| Formula | Symmetry | Case | Method | Remark | Result |
|---|---|---|---|---|---|
| CaPdAlSi2 | I-4m2 | neutral Si vacancy, 45-atom cell, from the pure elements | r²SCAN+SOC | doubtful: it includes the strain energy of another functional's geometry | formation energy 1.26 eV |
| CuRb₂Cs₃Sb₂ | #166 | - | PET-OMat-S (machine-learned potential) | - | heat of formation -0.35 eV atom⁻¹ |
| ZnPd₂Fe | - | slab cut parallel to the (110) plane, thickness ≈ 8 Å, Ga substituted for the outermost Zn | GGA-PBEsol | - | net magnetization 0.83 μB per atom |
| Cu₄Pt₃ | #146 | - | GGA-PBEsol | - | heat of formation -0.10 eV atom⁻¹ |
| ZrY₂CaAs₄ | #10 | silicon substituting for arsenic (next to 1 Ca, 3 Y and 2 Zr), substituted fraction x = 1/16 | SOGGA | - | N(E) within ~0.4 eV of EF 0.261 states/eV per atom |
| HfNb2WC3 | R3m | Mo substituting for Nb (3-fold site), 1 in 14 | r2SCAN meta-GGA | - | lattice constant a 3.139 Å; cell length c 30.54 Å; average nearest-neighbor distance at the 3-coordinate dopant site 2.158 Å; change in average atomic volume -0.508 % |
| CdAg₂SiS₃Se | #8 | arsenic substituting for selenium, substituted fraction x = 1/4 | HSE06 hybrid DFT | - | calculated gap between the highest occupied and lowest unoccupied levels 0.900 eV; total spin moment ms of the cell 1 μB; maximum local spin moment 0.297 μB |
| Ni₆Sc₂B | #225 | (111) slab, film thickness 13.0 Å | r2SCAN meta-GGA | - | electron work function 4.44 eV |